RbTaSBr$_4$ (C2, No. 5) / r²SCAN+D3(BJ) / lowest q = 0 optical phonon frequency ν$_{opt}$ (minus sign if imaginary) 41.39 1/cm
Cu2MgSiS4 (I-42m) / PET-OMAD-S (machine-learned potential) / bulk modulus K 81 GPa
Ga5NP3As (R3m) / r2SCAN meta-GGA / mean atomic volume 18.9 A^3/atom
Ca$_2$CuInS$_4$ (I$\bar{4}$2m, No. 121) / PET-MAD-S 1.6 (machine-learned potential) / c$_{44}$ 6.55 GPa / ν$_H$ 0.422
L12 Pd$_3$Au / DFT (PBEsol) / dimensionless electron–phonon coupling λ$_{el}$-ph 0.237 / electronic mean free path at T = 300 K 15.99 nm
Y2ZnIn (Fm-3m) / r2SCAN meta-GGA / unit-cell edge length a 7.340 Å / density 6.013 g/cm^3 / avg. NN distance r$_{NN}$ 3.178 Å / minimum first-shell coordination distance d$_{min}$ of Y 3.178 Å / maximum first-shell Y–neighbour separation r$_{max}$ 3.178 Å
MgLaPd$_2$Al (I$\bar{4}$m2, No. 119) / DFT (PBEsol) (remark: without LO-TO splitting) / highest Γ-point phonon frequency 310 1/cm
InAsS4 (I-4) / r2SCAN meta-GGA / m$_h$* (harmonic average over directions) 0.973 m_e